First-principles data

1. AlSc2N3 [C2/m], (001) surface, 5.9 Å thick: DFT (r2SCAN) ionization energy 3.44 eV
2. Se2S [C2]: PBE+D4 (remark: doubtful) harmonic average of the effective mass of holes over crystal directions 0.303 m0
3. CdCl2 [R-3m], nanosheet, 2 monolayers: PBE+D3 conduction band minimum below the vacuum level 4.13 eV
4. α-quartz SiO2 [P3221]: DFT (PBE) formation energy per atom -2.79 eV per atom [experiment: formation enthalpy -910.7 kJ/mol, or -3.146 eV/atom (alpha quartz, single crystal, 298.15 K)]